[PBE] Hf₂SSe₃, sheet, in-plane strain: +3%, biaxial: ionization potential (IP) = 5.94 eV